With r²SCAN, we obtain for Ba3IrIn in P21/c an atomic volume of 39 Å³/atom. With r²SCAN, we obtain for Zr2Cr4Fe3C3 in C2/c an EFG Vzz (Zr) of 4.16 ×10²¹ V/m², an EFG asymmetry (Zr) of 0.47, a Zr NQCC (absolute value) of 17.7 MHz and a highest Zr NQR frequency of 5.10 MHz. Calculations on ErAu4 in I4/m with r²SCAN yield an imaginary part of the interband dielectric function at 0.5 eV of 12, an imaginary part of the interband dielectric function at 0.75 eV of 14, an imaginary part of the interband dielectric function at 1 eV of 22, an imaginary part of the interband dielectric function at 1.25 eV of 37, an imaginary part of the interband dielectric function at 1.5 eV of 32 and an imaginary part of the interband dielectric function at 2 eV of 21. With r²SCAN, we obtain for YMg5 in P-62m a Mg–Mg nearest-neighbor distance of 3.12 angstrom and a distance between the nearest yttrium and magnesium atoms of 3.33 angstrom. With r²SCAN, we obtain for CeHgV2O8 in I-4m2 an effective mass of holes in the a–b plane of 5.7 m0 and a hole eff. mass (c direction) of 9.3 m0. Calculations on Rh2VGa in Pmmn with r²SCAN yield a distance between the nearest rhodium and vanadium atoms of 2.54 angstrom and a distance between the nearest rhodium and gallium atoms of 2.62 angstrom. With r²SCAN, we obtain for beta-IrSn4 a distance between the nearest iridium and tin atoms of 2.76 angstrom. With r²SCAN, we obtain for Cu2Au8Al in C2/m a distance between the nearest copper and gold atoms of 2.66 angstrom and a distance between the nearest gold and aluminum atoms of 2.68 angstrom. Calculations on Sr2Mg3GaSn4 in P-4m2 with r²SCAN yield an imaginary part of the interband dielectric function at 3 eV of 19 and an imaginary part of the interband dielectric function at 5 eV of 4.5. Calculations on Zr2Ga in I4/mcm with r²SCAN yield a perceptual lightness L* of 75, a CIELAB a* of 1, a CIELAB b* of -1 and a CIELAB chroma of 2. With r²SCAN, we obtain for NbSb2 in C2/m a second-order elastic constant C11 of 245 GPa, a second-order elastic constant C12 of 55.3 GPa, a second-order elastic constant C13 of 42.9 GPa, a second-order elastic constant C22 of 162 GPa, a second-order elastic constant C23 of 64.2 GPa and a second-order elastic constant C33 of 199 GPa. With r²SCAN, we obtain for Pd15ZnBi4 in P4/mmm a density of states at the Fermi energy of 0.44 per eV per atom.